Simulation summary

Crystal & Symmetry & Method & Remark & Atomic volume [Å³ per atom] \\
\hline
Co$_{3}$FeGa$_{4}$ & P4/mmm & rVV10 & doubtful & 12.3 \\
stannite BeCu$_{2}$S$_{4}$Sn & - & HSE12 & - & 18.4 \\